DFT results

Calculations on tetragonal Eu₂SiO₃Cl₂ in I4/m with r2SCAN yield a bulk modulus of 64 GPa.
With r2SCAN with spin–orbit coupling, we obtain for rhombohedral RbNaSc₂Cl₈ in R3̄ a valence spin splitting of 0.00 meV, a valence spin splitting coefficient α of 0.00 eV Å, a conduction spin splitting of 0.00 meV and a conduction spin splitting coefficient α of 0.00 eV Å.
With r2SCAN, we obtain for MgZrRuSn in F-43m a volume of 17.8 Å³ per atom.
With r2SCAN, we obtain for orthorhombic V₁₂IrGe₃ in Pmmm an absorption of a small sphere in water (400 to 700 nm) of 11 μm²/μm³ and an absorption of a small sphere in water (700 to 1350 nm) of 3.0 μm²/μm³.
Calculations on the Mössbauer hyperfine parameters of 121Sb in rhombohedral Sc₃Ni₈Sb in R3m with r2SCAN yield an isomer shift against InSb (Sb) of 1.28 mm/s, a quadrupole coupling (Sb) of 0.48 mm/s, a field gradient Vzz (Sb) of -1.11 ×10²¹ V/m² and a field gradient's asymmetry (Sb) of 0.00.
With r2SCAN, we obtain for orthorhombic lithium gallium selenide in Pna2₁ a bulk over shear modulus of 1.99, a longitudinal sound speed of 3.94 km/s, a transverse sound speed of 2.16 km/s, a mean sound speed of 2.41 km/s, a Debye temperature of 251 K and a minimum lattice thermal conductivity of 0.56 W/(m K).
Calculations on hexagonal BaNi₂Ga₉ in P6/mmm with r2SCAN yield a resistivity times mean free path along worst axis of 20.1 ×10⁻¹⁶ Ω m².
Calculations on VS3 in P21/m with r2SCAN+rVV10 yield a mean electron effective mass of 1.10 electron masses.